Simulation summary

1. GdAg2In [P4/mmm], P4/mmm order with 67% unlike pairs: hybrid DFT (HSE06) (remark: doubtful: it includes the strain energy of another functional's geometry) formation enthalpy -0.20 eV per atom
2. RuSi4Zr4 [C2/m]: PET-OMat-S (machine-learned potential) formation enthalpy -0.92 eV per atom
3. Ni6PdSn4 [P3m1]: DFT (r2SCAN) formation enthalpy -0.12 eV per atom
4. AlGa3Se4Sn4 [Pm]: r²SCAN+rVV10 formation enthalpy -0.30 eV per atom
5. HgPb2Sr4 [R-3m]: DFT (LDA) formation enthalpy -0.69 eV per atom
6. Zr3Pd2Si3 [Cmcm]: PET-OMat-S (machine-learned potential) formation enthalpy -0.96 eV per atom
7. AsIn6P3Sb2 [P3m1]: DFT (LDA) formation enthalpy -0.12 eV per atom
8. Al4Cu3GeLa2 [P-4m2]: mBEEF (remark: doubtful: it includes the strain energy of another functional's geometry) formation enthalpy -0.50 eV per atom
9. HgF [Fm-3m]: DFT (LDA) (remark: doubtful: it includes the strain energy of another functional's geometry) formation enthalpy -0.92 eV per atom [experimental value: Hg2F2 (I4/mmm): formation enthalpy -485 kJ/mol (298 K)]
10. C10Mn2O10Zn [P-1]: rVV10 formation enthalpy -0.86 eV per atom
11. BiGaIn6 [P4/mmm]: BLYP formation enthalpy 0.02 eV per atom
12. Al6Cu3PtRu2 [P4/mmm]: TPSS (remark: doubtful: it includes the strain energy of another functional's geometry) formation enthalpy -0.53 eV per atom